Calculated properties

| Formula | Symmetry | System | Theory | Remark | Result |
|---|---|---|---|---|---|
| TiMo2S5Se | Cm | - | DFT-r2SCAN | - | mean density of states in a window of roughly ±0.2 eV centred on EF 0.271 states/eV per atom |
| SnHf2C | R3m | - | DFT-HSE06 | - | mean density of states in a window of roughly ±0.2 eV centred on EF 0.268 states/eV per atom; average Fermi velocity 8.224 10⁵ m/s |
| CrTa4 | I4/m | - | DFT-HSE06 | - | mean density of states in a window of roughly ±0.2 eV centred on EF 0.778 states/eV per atom |
| Pd2HfSi2 | I4/mmm | - | DFT-r2SCAN | - | mean density of states in a window of roughly ±0.2 eV centred on EF 0.452 states/eV per atom |
| TaW3CN3 | P3m1 | - | DFT (LDA) | - | mean density of states in a window of roughly ±0.2 eV centred on EF 0.722 states/eV per atom |
| ReMoS4 | Amm2 | - | r²SCAN+D3(BJ) | - | mean density of states in a window of roughly ±0.2 eV centred on EF 0.505 states/eV per atom |
| RhAl3 | Cmcm | - | DFT-PBEsol | - | mean density of states in a window of roughly ±0.2 eV centred on EF 0.269 states/eV per atom; GH 73.89 GPa; Hill-averaged Young's modulus 186.4 GPa; relative energy E_rel (reference: P63/mmc structure) -9.43 meV per atom; Poisson's ratio from the Hill-averaged bulk and shear moduli 0.262; longitudinal acoustic velocity (polycrystalline average) 6.668 km s⁻¹ |
| Sn5Ge2Si3 | R3m | - | DFT-PBEsol | - | mean density of states in a window of roughly ±0.2 eV centred on EF 0.187 states/eV per atom |
| AgPtSrGe2 | I-4m2 | - | DFT-PBEsol | - | mean density of states in a window of roughly ±0.2 eV centred on EF 0.486 states/eV per atom; GH 33.93 GPa; Hill-averaged Young's modulus 89.97 GPa; C11 143.7 GPa; C12 40.51 GPa; C13 68.89 GPa |
| AlZr2C | R-3m | in the unit cell of Zr2GaC | vdW-DF3-opt1 | - | mean density of states in a window of roughly ±0.2 eV centred on EF 0.382 states/eV per atom; average Fermi velocity 4.563 10⁵ m/s |
| Ga2Ag2LaSr | P-3m1 | -1.2% strain applied along the [11-20] axis | vdW-DF-C09 | doubtful: it relaxed to a cell whose proportions differ from the given one's by over 8% | mean density of states in a window of roughly ±0.2 eV centred on EF 0.850 states/eV per atom; ΔE vs. the undeformed cell 0.815 meV per atom; uniaxial stress (+ tensile, − compressive) -0.820 GPa |
| SnAu2Sb2 | R-3m | - | HLE17 | - | mean density of states in a window of roughly ±0.2 eV centred on EF 0.459 states/eV per atom |
| Ti3Au | P4/mmm | - | WC | - | mean density of states in a window of roughly ±0.2 eV centred on EF 1.046 states/eV per atom; average Fermi velocity 2.000 10⁵ m/s |
| Hf3C2N | P-3m1 | - | DFT-PBEsol | - | mean density of states in a window of roughly ±0.2 eV centred on EF 0.160 states/eV per atom |
| Al4NAs3 | Amm2 | (010) biaxial strain, ε = +2% | vdW-DF-cx | doubtful: the average over energy may be far from the value at the Fermi level itself, and can even change the other way | mean density of states in a window of roughly ±0.2 eV centred on EF 0.120 states/eV per atom |
| BaCaZnCd | F-43m | on the lattice of BaCaZnIn | optB88-vdW | - | mean density of states in a window of roughly ±0.2 eV centred on EF 0.809 states/eV per atom; average Fermi velocity 4.004 10⁵ m/s |
| CuMo | P4/mmm | in the unit cell of MoIr | SCAN | - | mean density of states in a window of roughly ±0.2 eV centred on EF 0.823 states/eV per atom; average Fermi velocity 4.768 10⁵ m/s |
| LaSc5Al4 | P4/mmm | - | DFT-PBEsol | - | mean density of states in a window of roughly ±0.2 eV centred on EF 0.589 states/eV per atom; GH 40.62 GPa; Hill-averaged Young's modulus 100.7 GPa; C11 94.53 GPa; C12 44.98 GPa; C13 54.94 GPa |
| ordered Hf0.75Zr0.25N | Pmm2 | - | OFR2 | - | mean density of states in a window of roughly ±0.2 eV centred on EF 0.268 states/eV per atom |
| BaAuSi | P63/mmc | - | DFT-r2SCAN | - | mean density of states in a window of roughly ±0.2 eV centred on EF 0.672 states/eV per atom; isotropically averaged Drude plasma energy 4.616 eV; bare in-plane plasma frequency ωp,ab 5.534 eV; Drude plasma energy ħω_p along the c axis 1.633 eV; bulk resistivity × MFP, directional mean 15.51 10⁻¹⁶ Ω m²; ρ0λ within the basal plane 11.25 10⁻¹⁶ Ω m² |
| Ti2Ta2CN3 | Pm | in the unit cell of Ta2W2CN3 | DFT-HSE06 | - | mean density of states in a window of roughly ±0.2 eV centred on EF 0.159 states/eV per atom; electron spin polarization in an energy window around EF -5.79 %; max. atomic spin moment ms 0.635 Bohr magnetons |
| CuY2La | P4/mmm | - | TM | - | mean density of states in a window of roughly ±0.2 eV centred on EF 1.350 states/eV per atom; average Fermi velocity 2.851 10⁵ m/s |
| NiIr3Si2 | P-4m2 | - | DFT-PBEsol | - | mean density of states in a window of roughly ±0.2 eV centred on EF 0.596 states/eV per atom; GH 75.55 GPa; Hill-averaged Young's modulus 205.9 GPa; C11 347.0 GPa; C12 236.0 GPa; C13 166.0 GPa |
| Al4CoAg3 | P4/mmm | - | optB86b-vdW+SOC | - | mean density of states in a window of roughly ±0.2 eV centred on EF 0.399 states/eV per atom; max. atomic spin moment ms 0.553 Bohr magnetons; maximum magnitude of the site-projected orbital moment 0.024 Bohr magnetons |
| NiScGe | P63mc | - | TPSS | - | mean density of states in a window of roughly ±0.2 eV centred on EF 0.652 states/eV per atom |
| Ba2NiCu | Amm2 | on the lattice of Ba2PtCu | DFT (LDA) | - | mean density of states in a window of roughly ±0.2 eV centred on EF 0.803 states/eV per atom; average Fermi velocity 3.321 10⁵ m/s |
| ZnPd2Ta3 | P4mm | - | DFT-PBEsol | - | mean density of states in a window of roughly ±0.2 eV centred on EF 0.749 states/eV per atom; isotropically averaged Drude plasma energy 4.505 eV; bare in-plane plasma frequency ωp,ab 5.117 eV; Drude plasma energy ħω_p along the c axis 2.917 eV; bulk resistivity × MFP, directional mean 10.07 10⁻¹⁶ Ω m²; ρ0λ within the basal plane 7.751 10⁻¹⁶ Ω m² |
| Nb4TaCN4 | P3m1 | - | HISS | - | mean density of states in a window of roughly ±0.2 eV centred on EF 0.204 states/eV per atom |
| Al4Ag2MoNb | P-4m2 | in the unit cell of NbMoCu2Al4 | DFT (LDA) | - | mean density of states in a window of roughly ±0.2 eV centred on EF 0.610 states/eV per atom |
| Sn2CdPtBa | Imm2 | - | r²SCAN+SOC | - | mean density of states in a window of roughly ±0.2 eV centred on EF 0.434 states/eV per atom |
| Rh4Ta3Hf | Cm | (001) biaxial strain, ε = +0.8% | optB86b-vdW | - | mean density of states in a window of roughly ±0.2 eV centred on EF 0.800 states/eV per atom |
| PtFe3B2 | Fmm2 | - | DFT-HSE06 | - | mean density of states in a window of roughly ±0.2 eV centred on EF 0.304 states/eV per atom; electron spin polarization in an energy window around EF -16.99 %; max. atomic spin moment ms 3.191 Bohr magnetons |